We ran PET-MAD-S 1.6 (machine-learned potential) on ZrWMo₄N₆ in P3m1 and found that its lowest optical phonon frequency at Γ (imaginary shown as negative) is 78.81 1/cm. We ran GGA-PBEsol on ordered Zr₀.₈Ti₀.₂N in R-3m ((0001) biaxial strain, ε = -0.5%) and found that its N(E) within ~0.2 eV of EF is 0.344 states/eV per atom, its total energy per atom referenced to zero strain is 0.943 meV atom⁻¹ and its half-trace of the in-plane stress tensor (compression negative) is -2.459 GPa. We ran GGA-PBE on Ta₂S₅ in Pmm2 and found that its a is 4.701 Å, its cell length b is 8.971 Å, its c-axis lattice parameter is 7.597 Å, its crystallographic density Dx is 5.414 g/cc, its ⟨dNN⟩ is 2.355 Å and its closest interatomic contact involving tantalum is 2.257 Å. We ran revPBE on InAuSb₂ in P-4m2 (lattice fixed to that of InGaSb₂) and found that its N(E) within ~0.2 eV of EF is 0.535 states/eV per atom and its average band velocity magnitude at EF is 6.238 10⁵ m/s. When ordered Hg₀.₂₅Zn₀.₇₅Te in Cm is calculated with mBJ, the hole conductivity effective mass (directional harmonic mean) is 0.330 m_0. We ran rev-vdW-DF2 on AuInClBr in Amm2 and found that its formation energy from the elements is -0.5 eV atom⁻¹. We ran GGA-PBEsol on In₃ScO₆ in R32 and found that its formation energy from the elements is -2.1 eV atom⁻¹. We ran MACE-MPA-0 (machine-learned potential) on Mg3ZnO4 in R3m (-1% biaxial strain in the (0001) plane) and found that its mean atomic volume is 10 Å3/atom. When a sheet of CrSBr (+1.2% uniaxial strain in its plane, at right angles to a shortest lattice vector) is calculated with HSE, the E_vac − E_CBM is 5.4 eV. When Ba₂TiSnO₆ in Amm2 (ε_[001] = +1.6%, uniaxial) is calculated with PBEsol+U, the CBM effective mass is 0.34 m_0. When ordered SnS₀.₂₅Se₁.₇₅ in C2 (lattice fixed to that of Ge₄SSe₇) is calculated with r²SCAN, the hole conductivity effective mass (directional harmonic mean) is 0.406 m_0. When ordered ZnGa₀.₅In₁.₅O₄ in R-3m is calculated with GGA-PBEsol, the VRH shear modulus G is 63.78 GPa, the Young's modulus (Voigt–Reuss–Hill average) is 168.3 GPa, the second-order elastic constant C11 is 246.9 GPa, the second-order elastic constant C12 is 114.7 GPa and the second-order elastic constant C13 is 103.5 GPa. When PbZnS₂ in P3m1 is calculated with PET-MAD-S 1.6 (machine-learned potential) (remark: doubtful: it relaxed to a cell whose proportions differ from the given one's by over 8%; without LO-TO splitting), the top zone-centre optical mode is 305 1/cm. We ran GGA-PBEsol on cotunnite SrF₂ and found that its crystallographic density Dx is 4.802 g/cc, its ⟨dNN⟩ is 2.447 Å, its a is 6.251 Å, its cell length b is 3.768 Å, its c-axis lattice parameter is 7.378 Å and its average distance from the Sr site to its 7 nearest neighbors is 2.484 Å. When SrF2 (Fm-3m) is measured, the density is 4.24 g/cm³ (293 K). When TiNi₂Zn in Pmmm is calculated with optB88-vdW (remark: without LO-TO splitting), the top zone-centre optical mode is 298 1/cm. When BaZnVO₄ in I4mm is calculated with rev-vdW-DF2, the computed energy band gap is 0.0 eV. We ran r²SCAN on marcasite FeS₂ in Pnnm (+2% (001) biaxial strain, out-of-plane dimension fixed) and found that its CBM effective mass is 1.56 m_0. When ordered AlP₀.₈Sb₀.₁As₀.₁ in Pm is calculated with PET-MAD-S 1.6+D3(BJ) (machine-learned potential), the lowest optical phonon frequency at Γ (imaginary shown as negative) is 53.33 1/cm. When Zn5HgTe6 in P3m1 is calculated with LAK, the CBM effective mass is 0.12 m_0. When ordered Zr₀.₂₅Ti₀.₇₅Si in Pm (+5.4% [100]/[010] shear strain) is calculated with MACE-MPA-0 (machine-learned potential), the total energy per atom referenced to zero strain is 11.49 meV atom⁻¹ and the τ is 4.344 GPa. We ran GGA-PBEsol on YScAlN₃ in Imm2 ((010) biaxial strain, ε = -2%) and found that its computed minimum direct band gap is 1.112 eV. We ran GGA-PBE on Sc5In2N7 in R-3m (+0.75% biaxial strain in the (0001) plane) and found that its a is 3.271 Å, its c-axis lattice parameter is 54.86 Å, its crystallographic density Dx is 5.416 g/cc, its ⟨dNN⟩ is 2.280 Å, its d_min(N–first shell) is 2.260 Å and its longest N–neighbour distance in the first coordination sphere is 2.342 Å. We ran GGA-PBEsol on Pd2GeSi in Pmc21 (+5.4% shear strain between [001] and [100]) and found that its N(E) within ~0.2 eV of EF is 0.287 states/eV per atom, its total energy per atom referenced to zero strain is 11.61 meV atom⁻¹ and its τ is 4.500 GPa. We ran MACE-MPA-0 (machine-learned potential) on CoCu in Pm-3m and found that its relative total energy (C2/m phase taken as zero) is 150.9 meV atom⁻¹.